DFT results

crystal, symmetry, system, theory, result
Cu2ZnSnS4, I-4, uniaxial [001] strain of +2%, SevenNet-l3i5 (machine-learned potential), lowest optical phonon at the zone centre (negative if imaginary) 70.15 cm⁻¹
SnAs2O6F2, P-3m1, -, HSE06+BSE, binding energy of the lowest direct exciton 1.078 eV; refractive index at 589 nm with excitons 1.711